First-principles data

## orthorhombic MgCaSr2Cl8 (space group Immm)
TPSSh results
calculated band gap: 5.9 eV

## trigonal Ir9Nb2Hf (space group P-3m1)
HSE results
calculated band gap: 0.0 eV

## (101)-oriented tetragonal Zn4Cu4Ca surface (space group I4/m), 15.1-Å-thick slab
DFT-LDA results
calculated band gap: 0.0 eV

## In8Se, (100)-oriented film, about 11 Å thick, with iron in place of the outermost indium
HSE results
calculated band gap: 0.0 eV

## HfZrC (space group P3m1), (11-20) surface, 4.9 Å film
r2SCAN+SOC results
calculated band gap: 0.0 eV

## CuIr2Nb, (100)-oriented film, thickness ≈ 8 Å, indexed as {110} in the underlying tetragonal cell, Zn substituted for the outermost Cu
HSEsol+SOC results
calculated band gap: 0.0 eV

## hexagonal WCoP2 (space group P63/mmc)
DFT-LDA results
calculated band gap: 0.0 eV

## monoclinic MoCu2O5 (space group C2/m)
vdW-DF-C09 results
calculated band gap: 0.0 eV

## orthorhombic CuPt3Mn (space group Cmcm)
HSE12s results
remark: not the ground state
calculated band gap: 0.0 eV

## (100)-oriented tetragonal Ir2UGe2 surface (space group P4/nmm), 4.1-Å-thick slab
r²SCAN results
remark: not the ground state
calculated band gap: 0.0 eV

## (10-10)-oriented trigonal Sn6MgBa2 surface (space group P-3m1), 12.0-Å-thick slab
r²SCAN results
calculated band gap: 0.0 eV

## monoclinic Pb2Tl2Se3 (space group C2/m)
r²SCAN results
calculated band gap: 0.6 eV